With PET-OMat-S (machine-learned potential), we obtain for Sc3TiRh2 [P4mm] a cell volume per atom of 18.7 Å3/atom.
With HSE06, we obtain for BeCd3Te4 [Amm2] a cell volume per atom of 31.8 Å3/atom.
Calculations on MgO2 [Pa-3] (+1.5% uniaxial strain along [001]) with PBEsol yield a cell volume per atom of 9.5 Å3/atom.
With WC, we obtain for BaSrMo2O8 [I-4m2] (remark: doubtful) a m_h* (harmonic average over directions) of 2.442 m₀.
With LDA, we obtain for Cd2Fe3Si [R-3m] a D(E) averaged from about 0.2 eV below to about 0.2 eV above E_F of 0.865 states/eV per atom, an electron spin polarization in an energy window around E_F of -59.07 % and a maximum local spin moment of 2.071 Bohr magnetons.
Calculations on Hf2VTiN4 [Pmm2] with SevenNet-0 (machine-learned potential) yield a formation energy from the elements of -1.57 eV/atom.
Calculations on CuAl3Ga2O8 [Imm2] with HSE06 yield a bulk elastic modulus of 202 GPa.
With vdW-DF-C09, we obtain for PdGeS4 [P2/m] a frequency of the lowest Γ-point optical mode (negative values denote imaginary frequencies) of 118.4 cm^-1.